Computed values

HSE06@PBE gives In3P2As in Cm (-2% biaxial strain in the (001) plane) a theoretical minimum direct band gap of 0.965 eV.